Computed values

Q: What does r2SCAN+rVV10 give for Tl2PdAs2Se5 (space group P-1)?
A: The V/N is 27.4 Å³/atom.